First-principles data

antimony selenoiodide (SbSeI) in #62 by r2SCAN+D4 => NAC-corrected ω<sub>max</sub> at Γ 224 cm-1
zircon-type neodymium vanadate by r2SCAN+rVV10 => NAC-corrected ω<sub>max</sub> at Γ 961 cm-1
alpha-molybdenum trioxide in #62 by HSE06 hybrid DFT (remark: it relaxed far from the starting structure) => NAC-corrected ω<sub>max</sub> at Γ 1103 cm-1
B1 lithium chloride by r2SCANh => NAC-corrected ω<sub>max</sub> at Γ 402 cm-1, longitudinal optical phonon frequency at the Γ point 402 cm-1; vs measured: zone-centre LO phonon 398 cm⁻¹ (NaCl type, infrared reflectivity oscillator fit)
lithium trivanadate (LiV<sub>3</sub>O<sub>8</sub>) in #11 by r2SCAN meta-GGA => NAC-corrected ω<sub>max</sub> at Γ 1065 cm-1
terbium manganite (TbMnO<sub>3</sub>) in #62 by PBE+D3 => NAC-corrected ω<sub>max</sub> at Γ 666 cm-1
Sn<sub>4</sub>As<sub>3</sub> in #166 by LAK (remark: the same as without the splitting, since it is a metal in LAK) => NAC-corrected ω<sub>max</sub> at Γ 173 cm-1
NaCl-type thulium monotelluride, explicit 4f valence electrons by revPBE (remark: the same as without the splitting, since it is a metal in revPBE) => NAC-corrected ω<sub>max</sub> at Γ 111 cm-1; vs measured: zone-centre LO phonon 146 cm⁻¹ (IR reflectivity)
wurtzite gallium nitride in #186 by r2SCAN+D3 => NAC-corrected ω<sub>max</sub> at Γ 746 cm-1; vs measured: zone-centre LO phonon 735 cm⁻¹ (wurtzite, 298 K)
CaF2 in Fm-3m by revPBE+D3 => NAC-corrected ω<sub>max</sub> at Γ 454 cm-1, longitudinal optical phonon frequency at the Γ point 454 cm-1; vs measured: zone-centre LO phonon 460 cm⁻¹
spinel cadmium chromite by r2SCAN+rVV10 (remark: with HSE06's ε∞) => NAC-corrected ω<sub>max</sub> at Γ 696 cm-1
O3-lithium cobalt oxide by revPBE => NAC-corrected ω<sub>max</sub> at Γ 600 cm-1